Compound, Case, Method, Remark, (+3/+2) charge transition level above the VBM of 4H-SiC [eV]
O on C's site with added H near the interface of nitrided SiO2 on the polar faces of 4H-SiC, "6.8 Å into the 4H-SiC from interface 1, the Si face, (0001), of 4H-SiC against nitrided SiO2", TASK, one site in one model; a metastable level in HSE06; the passivant doesn't stay bonded at the defect; the same calculation in HSE06 missed its lab check, 1.36